Computed values

Ru2 Si1 Zr1 [Fm-3m, No. 225] was studied in HSE06, where its calculated band gap equals 0.93 eV.

Ac1 Mn1 O6 Pt1 [P312, No. 149] was studied in r²SCAN, where its avg. spin mag. moment per Mn (own + induced) equals 1.99 μ_B.